| Compound | Symmetry | Case | Theory | Result |
|---|---|---|---|---|
| TiZrCN | R3m | - | rev-vdW-DF2 | density of states within about 0.2 eV of the Fermi level 0.308 states/eV per atom; mean Fermi velocity 6.518 10⁵ m/s |
| Ti2GaN | R-3m | +2.25% shear strain between [1-100] and [0001] | DFT (PBEsol) | density of states within about 0.2 eV of the Fermi level 0.423 states/eV per atom; mean Fermi velocity 3.330 10⁵ m/s; energy relative to the unstrained cell 2.094 meV/atom; shear stress 2.400 GPa |